## hexagonal NbSc2B6 (space group P6/mmm)
SevenNet-0 (machine-learned potential) results
bulk modulus: 206 GPa

## orthorhombic Zn3AgAu4Sr2 (space group C222)
DFT-PBEsol results
density of states within about 0.4 eV of the Fermi energy: 0.382 states/eV per atom

## tetragonal IrFeCaP2 (space group I-4m2), substitutional antimony impurity at the phosphorus site (Sb_P), 1-in-10 replacement
optPBE-vdW results
remark: doubtful: it includes the strain energy of another functional's geometry
ΔE_sub: 1.44 eV

## hexagonal In3NiLa3Ge2 (10-10) (space group P-62m), film thickness 12.9 Å
DFT-r2SCAN results
E_vac − EF: 2.85 eV

## 4Ha-tantalum diselenide, free-standing 2D crystal, 2L
rev-vdW-DF2 results
calculated Eg: 0.00 eV
expt.: bulk TaSe2 (2H, P63/mmc): band gap = 0 eV (a metal, no gap)

## SiGe (space group P1), Bi substituting for Si (site 6 of 7), 1 in 14
mBEEF results
remark: doubtful: it includes the strain energy of another functional's geometry
ΔE_sub: 1.74 eV

## rhombohedral BiSrBaAt (11-20) (space group R3m), film thickness 10.0 Å
rMS-RPBEl results
remark: doubtful: it includes the strain energy of another functional's geometry
surface energy per unit area: 0.39 J/m^2

## monoclinic AgH3NBr (010) (space group P2_1/m), film thickness 11.8 Å
r²SCAN+D3(BJ)-ATM results
calculated minimum vertical band gap: 2.813 eV

## Hf2N (space group P-3m1)
optB88-vdW results
density of states within about 0.4 eV of the Fermi energy: 0.678 states/eV per atom

## RbNaHg2Br6 (space group R-3), (11-20) surface, 10.7 Å film
HSE12s+SOC results
remark: doubtful: the cells may differ in a second way, such as a distortion that only some of them made, so their differences needn't come from the stated change
calculated minimum vertical band gap: 3.835 eV

## monoclinic PdZrSrTe3 (space group P2_1/m)
PET-OMAD-S+D3(BJ) (machine-learned potential) results
formation energy: -1.08 eV per atom

## rhombohedral Zr5C4 (space group R-3m)
OFR2 results
remark: doubtful: it includes the strain energy of another functional's geometry
formation energy: -0.95 eV per atom

## tetragonal Al3Fe4 (101) (space group I4/mmm), film thickness 8.7 Å
DFT-PBEsol results
surface energy per unit area: 2.43 J/m^2

## tetragonal Mn4UP2 (space group P4_2/mnm)
MACE-MPA-0 (machine-learned potential) results
C11: 137.4 GPa
C12: 220.2 GPa
C13: 133.4 GPa
C33: 292.0 GPa
C44: 89.65 GPa

## trigonal AlCuCa (space group P31m), substitutional gallium impurity at the aluminum site (Ga_Al), 1-in-9 replacement
OFR2 results
remark: doubtful: it includes the strain energy of another functional's geometry
ΔE_sub: -0.15 eV

## HfTaNiSi2 (space group C2/m), (010) surface, 3.8 Å film
SOGGA results
density of states within about 0.2 eV of the Fermi energy: 0.579 states/eV per atom

## orthorhombic ZnAuAgPd2 (space group Cmcm)
DFT-PBEsol results
cell volume per atom: 15.1 Å³/atom

## MnP-type platinum silicide, substitutional tin impurity at the platinum site (Sn_Pt), 1-in-16 replacement
DFT-r2SCAN results
density of states within about 0.4 eV of the Fermi energy: 0.279 states/eV per atom

## NaCdVO4 (space group Cmcm), Cl substituting for O (2-fold site), 1 in 16
DFT-r2SCAN results
ΔE_sub: 2.41 eV

## Hf4VN4 (space group I4/m), (110) surface, 14.6 Å film
DFT-HSE06 results
density of states within about 0.2 eV of the Fermi energy: 0.261 states/eV per atom

## monoclinic NiTi2P (100) (space group P2_1/m), film thickness 9.1 Å
DFT-r2SCAN results
E_vac − EF: 4.26 eV

## tetragonal CoLa2MgC (space group P4/mmm), substitutional iron impurity at the cobalt site (Fe_Co), 1-in-6 replacement
AM05 results
density of states within about 0.4 eV of the Fermi energy: 0.691 states/eV per atom

## tetragonal PdTaTiHf (110) (space group P4mm), film thickness 6.8 Å
DFT-r2SCAN results
calculated Eg: 0.00 eV

## InAlBP3 (space group Imm2), (010) surface, 3.7 Å film
TASK results
conduction band minimum below the vacuum level: 3.48 eV